First-principles data

reaction Ru(EtCp)(dmpd)* → Ru(EtCp)* + dmpd* on Ru(0001) precovered with 5.0 H per nm², 1.59 nm² cell, dmpd: 2,4-dimethylpentadienyl by r²SCAN+rVV10//rev-vdW-DF2 (remark: the same calculation in rev-vdW-DF2 missed its lab check on clean surfaces' barriers; the search may have missed a lower arrangement of the layer; DFT didn't follow the whole path; the clean surface's value is doubtful) => ΔETS relative to the clean surface (gas-phase reference for both) -0.06 eV
CH3OH* → CH2OH* + H* on Cp-precovered Mo(110) (2.3 Cp/nm²), 1.75 nm² of surface per periodic cell by RPBE//rev-vdW-DF2 (remark: the clean surface's cell may differ in width) => ΔETS relative to the clean surface (gas-phase reference for both) 0.43 eV